[HSE06+D3(BJ)] an O vacancy near the interface of amorphous SiO2 on monolayer MoS2, 2.5 Å into the amorphous SiO2 from interface 1, total charge +1, reaction: Si-H-Si → Si-Si + H on a nearby anion (remark: one path at one site in one model; the products have a lower arrangement; not checked against measurements): reverse barrier = 2.16 eV, reaction energy (final less initial state) = 0.64 eV
[HSE06 on r2SCAN+rVV10 geometries] perovskite SrTiO3:Ba (4 Ba_Sr per 8 f.u.), one quasi-random cell, (001) film at +2% biaxial strain, space group Ama2 (remark: not checked against measurements; for one orientation of the dopants): calculated band gap = 3.7 eV
[optB88-vdW//rev-vdW-DF2] ring fragment cyclo[CH2CH2CH2CH2CH] bound to the Si-terminated (111) surface of C54-type TiSi2 (remark: the same calculation in rev-vdW-DF2 missed its lab check): formation energy (against CH4(g) and H2(g)) = 3.38 eV
[RPBE + defect scattering theory] RuAl (ruthenium aluminide) [Pm-3m, no. 221], ruthenium-site copper (remark: not checked against measurements): residual resistivity in the dilute limit = 3.70 μΩ cm per at.%
[HSE06 on r2SCAN+rVV10 geometries] monoclinic (P21/c) HfO2 with In on 6.25% of the cation sites and compensating vacancies on 1.56% of the O sites, clamped to the polar phase's (111) plane at 0% biaxial strain, in its own lowest orientation, one quasi-random Hf30In2O63 cell (remark: not checked against measurements; the monoclinic phase is strongly distorted): calculated band gap (counting any defect levels) = 5.1 eV
[r2SCAN] cerium-doped HfO2, monoclinic P21/c polymorph, 6.25% cation-site doping, εxx = εyy = +3% referred to the polar phase's (111) plane, this phase's own lowest-energy orientation, one SQS realization, Hf30Ce2O64 (remark: not checked against measurements): energy relative to the polar Pca21 film = -46.5 meV per formula unit
[r2SCAN with a full core hole] a-InGaZnO4 obtained at a quenching rate of 3 K ps⁻¹, O atom (of those within 4 Å) whose 1s level changes most at an O vacancy (charge 0) (remark: such values missed their lab check; a learned potential made the glass; some sites include a lasting rearrangement of the glass): centroid of the O K-edge absorption (over 528 to 548 eV, with 1 eV broadening, calibrated to ZnO's measured peak, mean over 16 sites) = 538.53 eV, centroid of the O K-edge absorption (over 528 to 548 eV, with 1 eV broadening, calibrated to ZnO's measured peak, lowest of 16 sites) = 537.95 eV, centroid of the O K-edge absorption (over 528 to 548 eV, with 1 eV broadening, calibrated to ZnO's measured peak, highest of 16 sites) = 539.08 eV, scatter (1σ) of the centroid of the O K-edge absorption (over 16 sites) = 0.31 eV, centroid of the O K-edge absorption (over 528 to 548 eV, with 1 eV broadening, calibrated to ZnO's measured peak, mean over the 3 sites where it's bonded to 2 Ga and 2 Zn) = 538.39 eV, centroid of the O K-edge absorption (over 528 to 548 eV, with 1 eV broadening, calibrated to ZnO's measured peak, mean over the 5 sites where it's bonded to 1 In, 1 Ga and 1 Zn) = 538.67 eV
[r2SCAN on HSE06 geometries] 4H-silicon carbide, silicon-site gallium, 4H polytype, charge 0, spin 1/2, on the hexagonal site of Si, about C1 symmetry, nucleus: Si with 4 C at 1.85 to 1.89 Å, 1.85 Å from the atom with the most spin (remark: the isotropic part lacks core polarization): isotropic ²⁹Si hyperfine coupling a = 12.2 MHz, axial ²⁹Si hyperfine coupling b (A∥ = a + 2b) = 0.27 MHz
[ωB97M-V//ωB97X-D3(BJ)] the gas-phase dissociative ionization e⁻ + Hf(NEtMe)2 → Hf(NEtMe) + NEtMe⁺ (rearranged) + 2 e⁻ (remark: not checked against measurements): thermochemical threshold energy at 0 K = 8.96 eV
[optB88-vdW//r2SCAN+rVV10] methylated a-SiO2 slab modeling SiOCH, bearing 2.8 Si-CH3 groups and 1.4 OH groups per nm², reaction C-H* + RuO4 → C-(RuO4·H)* at a full inhibitor layer of butyltrihydroxysilane (bound by Si(nBu)(OH)3 → SiC4H11O3* + H*; 2.8 per nm²), slab cell with a surface area of 1.45 nm² (remark: not checked against measurements; an unconfirmed saddle; one patch of a glass that a learned potential made; the slab may have a lower form): transition-state energy (relative to the separated reactants) = 0.96 eV, activation barrier (from the adsorbed state) = 1.56 eV, shift of the transition-state energy by the inhibitor (inhibited less uninhibited surface, each at its best site) = 0.28 eV
[ωB97M-V//ωB97X-D3(BJ)] gas-phase Cl-loss channel [AlH2Cl]⁺ → [AlH2]⁺ + Cl (remark: not checked against measurements): dissociation energy at 0 K = 1.45 eV
[ωB97M-V//ωB97X-D3(BJ)] gaseous W(NH2)2, name: diamidotungsten (remark: not checked against measurements; a ground state's spin is unsure): vertical ionization energy = 7.42 eV, adiabatic ionization energy = 6.47 eV, vertical electron affinity = 0.72 eV, adiabatic electron affinity = 0.83 eV
[ωB97M-V//PBE0-D3(BJ)] the gas-phase reaction GaBr3 → GaBr2 + Br (remark: not checked against measurements): bond dissociation enthalpy at 298 K = 327.6 kJ/mol, Gibbs energy of reaction at 298 K and 1 bar = 285 kJ/mol, Gibbs energy of reaction at 500 K and 1 bar = 255 kJ/mol, Gibbs energy of reaction at 700 K and 1 bar = 225 kJ/mol
[r2SCAN] wurtzite AlN [P63mc], Ge on Al's site next to Si on Al's site, charge 0, Cs symmetry, atom: the defect's Si, with 4 N as neighbours: on-site force constant (stiffest axis, with all other atoms held) = 38.4 eV/Å², on-site force constant (middle axis, with all other atoms held) = 29.5 eV/Å², on-site force constant (softest axis, with all other atoms held) = 28.8 eV/Å²
[B2GP-PLYP-D3(BJ)//ωB97X-D3(BJ)] Cl⁺ fragment ion production via e⁻ + CoCl2(OH2) → CoCl(OH2) + Cl⁺ + 2e⁻ in the gas phase (remark: not checked against measurements; spin-contaminated): thermochemical threshold energy at 0 K = 16.60 eV
[PBE0-D3(BJ)//ωB97X-D3(BJ)] gas-phase dissociation nOctSH → CH3CH2CH2CH2CH2CH2CH2CHSH + H, parent molecule: 1-octanethiol (remark: not checked against measurements): bond dissociation energy at 0 K = 3.79 eV
[r2SCAN+rVV10] a 2-atom Pt cluster on Ta(110), lowest flat-lying form: shortest Pt-Pt distance within the cluster = 2.95 Å, shortest distance to a surface Ta atom = 2.53 Å, net Bader charge on the cluster = -1.99 e, net Hirshfeld spin moment on the cluster = 0.0 μB, adhesion energy against the free cluster frozen in this shape (positive if bound) = 13.09 eV
[r2SCAN] H migration along the hcp Ru (11-22)[1-100] symmetric tilt GB (remark: this method missed its lab check): migration barrier of the interstitial H (along [1-100]) = 0.62 eV, migration barrier of the interstitial H (along [11-2-3]) = 0.45 eV
[a collision-limit estimate on CCSD(T)//PBE0-D3(BJ)] the gas-phase reaction PtCpMe3 → PtCpMe2 + Me (remark: not checked against measurements): log10 of an upper bound on the high-pressure rate constant in s⁻¹ (200 °C) = -6.1, log10 of an upper bound on the high-pressure rate constant in s⁻¹ (300 °C) = -1.8, log10 of an upper bound on the high-pressure rate constant in s⁻¹ (400 °C) = 1.2
[r2SCAN-D4//ωB97X-D3(BJ)] ligand-transfer intermediate in the gas-phase reaction ScBr3 + Al(CH3)2Cl → ScBr2Cl + Al(CH3)2Br, singlet, both breaking and forming bonds present (remark: not checked against measurements): enthalpy at 298 K relative to the separated reactants = -162.5 kJ/mol
[PBE0-D3(BJ)//ωB97X-D3(BJ)] the gas-phase dissociative ionization e⁻ + TaF5(C2H4) → TaF5 + C2H4⁺ + 2 e⁻ (remark: not checked against measurements): thermochemical threshold energy at 0 K = 10.61 eV
[DD-PBE0 on HSE06 geometries] hafnon (hafnium silicate), vacancy on the oxygen sublattice adjacent to a hydrogen interstitial, charge 0, spin 1/2, about Cs symmetry, nucleus: O with 1 Si at 1.62 Å and 2 Hf at 2.10 to 2.25 Å, 5.74 Å from the atom with the most spin (remark: this charge is never the stable one): isotropic ¹⁷O hyperfine coupling a = -20.5 MHz, axial ¹⁷O hyperfine coupling b (A∥ = a + 2b) = -0.97 MHz, quadrupole coupling eQVzz/h of ¹⁷O = -2.98 MHz, net spin on the atom (in its Voronoi cell) = 0.012 electrons
[rev-vdW-DF2//r2SCAN+rVV10] amorphous HfO2 with 6.7 OH per nm², reaction O-H* + Hf(NMe2)4 → O-Hf(NMe2)3* + HNMe2 (Hf(NMe2)4 = tetrakis(dimethylamido)hafnium) at a full inhibitor layer of pivalic acid (bound by tBuCOOH + OH* → C5H9O2* + H2O; 3.3 per nm²), 1.19 nm² cell (remark: not checked against measurements; a surface atom is drawn up, over an unknown barrier; an unconfirmed saddle; one patch of a glass that a learned potential made): transition-state energy (relative to the separated reactants) = 1.94 eV, activation barrier (from the adsorbed state) = 2.49 eV, shift of the transition-state energy by the inhibitor (inhibited less uninhibited surface, each at its best site) = 3.61 eV
[binary-encounter-Bethe (BEB) theory on Hartree-Fock orbitals with an ωB97M-V threshold] gaseous Sn(OAc)2, name: bis(acetato)tin (remark: not checked against measurements): peak total electron-impact ionization cross section = 16.7 Å², electron energy at the peak of the ionization cross section = 86 eV
[HSE06] bixbyite In2O3 [Ia-3], Ca on In's site, charge +1, spin 1, on the In site with 6 O at a mean 2.18 Å, about Ci symmetry, nucleus: In with 6 O at 2.12 to 2.32 Å, 4.81 Å from the atom with the most spin, mean of 2 alike (remark: a lower, rearranged state exists; the isotropic part lacks core polarization): principal ¹¹⁵In hyperfine value (smallest in size) = -28.4 MHz, principal ¹¹⁵In hyperfine value (middle in size) = -30.4 MHz, principal ¹¹⁵In hyperfine value (largest in size) = -30.6 MHz
[harmonic transition-state theory on optB88-vdW//rev-vdW-DF2] elementary reaction Al(CH3)2Cl* → Al(CH3)Cl* + CH3* on the Al-terminated (001) surface of θ-phase CuAl2 with copper preadsorbed at 21.9 atoms/nm², lateral cell area: 1.46 nm² (remark: the same calculation in rev-vdW-DF2 missed its lab check on clean surfaces' barriers; the layer has a lower arrangement that the search missed; the barrier may be too high, as the path starts above the reactants' lowest state; the surface itself rearranges; counts from the reactant's rearranged layer; the top may be too high, as its layer is in a higher form than the reactant's; the layer is metastable; may be too fast, as any rise to the separated fragments isn't counted): log10 of the reaction probability per collision from the gas (300 °C) = 0.0
[r2SCAN] Σ5 (430)/(100)[001] asymmetric tilt grain boundary in fcc Rh (remark: this method missed its lab check): grain boundary energy = 1.601 J/m², excess volume per area = 0.37 Å
[r2SCAN] amorphous multicomponent oxide with In, Ga and Zn cations in a mole ratio of 2:2:1, In atom (bonded to 5 O at 2.02 to 2.20 Å), quenched, defect-free, sample ID 6 (remark: such values missed their lab check, which had only other elements; a learned potential made the glass): quadrupole coupling C_Q of ¹¹⁵In = 128 MHz, field-gradient asymmetry η = 0.43
[r2SCAN-D4/SMD//B3LYP-D4] cleavage of the SiH(OH)-Si backbond by HF2⁻ in water on an edge of the H-capped Si10 cage model of Si(100), 3 additional explicit water molecules, 1 M etchant, associative mechanism (remark: this method missed its lab check; the change with temperature is unreliable; the vibrations don't confirm a saddle): log10 of the Eyring rate per bond in s⁻¹ (80 °C, 1 mol/L of etchant) = 3.8
[rev-vdW-DF2//r2SCAN+rVV10] bare TiN(100) surface, TiCl4 adsorbed on a full inhibitor layer of butanethiol (bound by BuSH → C4H9S* + ½ H2; 5.6 per nm²), less one molecule per cell,, slab cell with a surface area of 1.78 nm² (remark: not checked against measurements; its electronic state is in doubt; the reference layer relaxed to a lower form): molecular adsorption energy (negative if bound) = -0.41 eV
[LAK on r2SCAN geometries] amorphous multicomponent oxide with In, Ga and Zn cations in a mole ratio of 1:3:2, Ga atom (bonded to 4 O; 3.71 Å from the defect) at interstitial H (charge +1; as a hydroxyl; nearest metals Ga at 2.4 Å, Zn at 2.5 Å, Zn at 2.8 Å, Zn at 2.9 Å and Zn at 2.9 Å) (remark: such values missed their lab check; a learned potential made the glass): quadrupole coupling C_Q of ⁷¹Ga = -11.2 MHz
[rev-vdW-DF2//r2SCAN+rVV10] initially bare Al(110), after adsorbing 13.3 O per nm², reaction H2O(g) → O(surface) + H2(g), 0.90 nm² cell (remark: r2SCAN+rVV10 missed its lab check; a rebuilt layer, which a real surface needn't reach): mean reaction energy (from zero up to this coverage) = -2.36 eV